Computed values

Calculations on RbNaTlGaF₆ (space group F4̄3m) with r2SCAN, of the electrons alone, at long wavelengths yield a refractive index of 1.577 and a birefringence of 0.000.